PW91 run on β-Ga2O3 (C2/m) finished: calculated minimum direct energy gap = 1.896 eV; vs experiment: smallest direct gap 4.9 eV (β, ARPES)
DFT-PBEsol run on W3Mo2 (C2/m) finished: volume per atom = 15.5 Å³/atom
DFT-PBEsol run on SbBN2 (R3m), (11-20) surface, 4.3 Å film (remark: doubtful: the cells may differ in a second way, such as a distortion that only some of them made, so their differences needn't come from the stated change) finished: E_surf = -0.33 J/m2
DFT-PBEsol run on Sn2SO3 (R-3m, rhombohedral), neutral sulfur on the tin site (SSn) (6-fold site), 24-site supercell finished: calculated largest Eg near the Fermi energy = 1.666 eV, calculated energy separation between the highest filled and lowest empty states = 1.666 eV
WC run on SrIn2, (10-10)-oriented film, thickness of about 9 Å, with substitution of the outermost In by Bi finished: calculated band gap = 0.00 eV
DFT-PBEsol run on InGaO3 (R3, rhombohedral) finished: ρ_calc = 6.657 g/cm³, ⟨dNN⟩ = 2.003 Å, lattice parameter a = 5.352 Å, c = 14.03 Å, average nearest-neighbor distance around Ga (CN = 6) = 2.025 Å
optB88-vdW run on Hf2ZrC3 (P-3m1, trigonal), neutral vacancy on the zirconium sublattice (VZr), 24-site supercell finished: N(E) within ~0.4 eV of EF = 0.299 states/eV per atom
DFT-PBEsol run on RuNiCu3 (I4mm, tetragonal), (110) surface, 3.6 Å thick film finished: E_surf = 2.18 J/m2